Formula  Symmetry  Case  Functional  Remark  Isotropic part of the zinc-67 hyperfine coupling [MHz]  b(⁶⁷Zn) (hyperfine convention A∥ = a + 2b) [MHz]
InGaZnO4  P2/m  Zn on Ga's site, Ga and Zn ordered in rows, charge +1, spin 1, about Cs symmetry, nucleus: Zn with 4 O at 1.94 to 1.99 Å, 2.47 Å from the atom with the most spin, mean of 2 alike  PBEsol on HSE06 geometries  the isotropic part lacks core polarization  -7.67  2.41
ZnO  -  nitrogen on the oxygen site (N$_{\mathrm{O}}$), charge +2, spin 1/2, about Cs symmetry, nucleus: Zn with 4 O at 1.97 to 1.99 Å, 5.01 Å from the atom with the most spin, mean of 2 alike  r2SCAN on HSE06 geometries  this charge is never the stable one; the isotropic part lacks core polarization  1.40  0.25